First-principles data

HSE06 gives a bismuth dopant on a silicon site (Bi_{Si}) in sinoite (Si₂N₂O) (lowest-energy configuration for each charge state) (remark: a doubtful state; not checked against measurements) a variation in defect formation energy with Fermi level at the top of the valence band, charge state -1, isotropic volume change of -1.5% of 242 meV, a variation in defect formation energy with Fermi level at the top of the valence band, charge state -1, isotropic volume change of +1.5% of -245 meV, an E_form(ε_biax = -2%) − E_form(ε_biax = 0), (001) plane, q = -1, EF = EV of 637 meV, an E_form(ε_biax = +2%) − E_form(ε_biax = 0), (001) plane, q = -1, EF = EV of -672 meV, a ΔEf (q = -1, EF = E_VBM) at -1% strain under uniaxial stress along [100] of 194 meV and a ΔEf (q = -1, EF = E_VBM) at +1% strain under uniaxial stress along [100] of -207 meV.
ωB97M-V/SMD//B3LYP-D4 predicts that the third transition state in the aqueous cleavage of the Si-Si bond of SiF2-Si on an edge of a ten-atom cage cut from silicon and capped with H, as on a (100) face (a cluster model of silicon) by F⁻ with NH4⁺ (3 further explicit waters, etchant at 1 mol/L, its parts already together, associative path; at this point: Si-O forms) has an IAO-derived charge of the silicon center of 1.66 e, a charge of the departing Si atom in the intrinsic atomic orbital basis of -0.42 e and a WBI(Si–O, forming) of 0.23.
r²SCAN molecular dynamics gives one impact of a neutral 25 eV Ar atom on (001) surface of monoclinic HfO₂, bare and reconstructed (normal-incidence trajectory, lateral offset 1.65 Å from O (0.1 Å below top) and 1.17 Å from O (1.7 Å below top), T = 0 K, depths from the top host atom (positive into the slab)) (remark: the total energy wasn't well conserved; one trajectory, not a mean) a projectile kinetic energy at 1.2 fs of 25.02 eV, a projectile kinetic energy at 7.1 fs of 24.94 eV, a projectile kinetic energy at 13 fs of 24.33 eV, a projectile kinetic energy at 19 fs of 22.29 eV, a projectile kinetic energy at 25.2 fs of 19.48 eV and a projectile kinetic energy at 31.8 fs of 15.18 eV.
ωB97M-V/SMD//B3LYP-D4 predicts that H₃PO₄-mediated hydrolytic cleavage of the silicon–hydrogen bond of Si(SiH₃)₂F-H (a molecular model of silicon) in water (microsolvated by 3 extra waters, 1 mol/L etchant, associative route) (remark: this method missed its lab check) has a relative Gibbs energy of the pre-reactive complex (25 °C, separated reactants as zero) of 10.4 kJ/mol, a G_rel of the 1st TS (forming Si–O bond, 25 °C, zero at separated reactants) of 86.5 kJ/mol, a relative Gibbs energy of intermediate 1 (adduct, 25 °C, separated reactants = 0) of 63.1 kJ/mol, a Gibbs free energy of the second intermediate (adduct) relative to the separated reactants at 25 °C of 65.3 kJ/mol, a relative free energy of TS3 with respect to the isolated reactants (Si-H scission and H transfer, at 25 °C) of 86.6 kJ/mol and a ΔGPC relative to isolated reactants (T = 25 °C) of -45.8 kJ/mol.
PBEsol on HSE06 geometries gives Hg on Ge's site in rutile GeO2 [P42/mnm] (charge 0, spin 1, about D2h symmetry, nucleus: O with 3 Ge at 1.87 to 1.91 Å, 4.45 Å from the atom with the most spin, mean of 8 alike) an isotropic hyperfine parameter a for ¹⁷O of -1.15 MHz, an anisotropic part b of the ¹⁷O hyperfine interaction (A∥ = a_iso + 2b) of -1.63 MHz, a ¹⁷O quadrupole coupling constant of 7.68 MHz and an integrated spin magnetization in the atom's Voronoi volume of 0.018 electrons.
r²SCAN+rVV10//rev-vdW-DF2 gives the reaction Si2H6* → 2 SiH3* on Ru(10-15) precovered with 2.4 Me-amd per nm² (1.69 nm² cell, Me-amd: N,N'-dimethylacetamidinate) (remark: the same calculation in rev-vdW-DF2 missed its lab check on clean surfaces' barriers; the barrier may be far too high, as the path may not begin at the reactant's lowest pose; any barrier to entering the layer is left out; only an estimate, as no saddle converged) an ETS relative to the gas-phase reactant of -4.09 eV.
PBEsol gives a gallium-vacancy complex (Va_{W}–Ga_{W}) in bcc W (in the most stable geometry along its diffusion pathway) (remark: this method missed its lab check) a trace of the relaxation volume tensor of -6.5 Å³.
r²SCAN on HSE06 geometries predicts that a zinc dopant on an yttrium site (Zn_{Y}) in cubic Y₂O₃ (charge +2, spin 3/2, on the Y site with 6 O at a mean 2.28 Å, about C3 symmetry, nucleus: O with 1 Zn at 1.94 Å and 3 Y at 2.30 to 2.36 Å, 2.91 Å from the atom with the most spin, mean of 3 alike) (remark: a lower, rearranged state exists; the ground state is unsure) has a ¹⁷O quadrupole coupling constant of -3.24 MHz and an integrated spin magnetization in the atom's Voronoi volume of 0.063 electrons.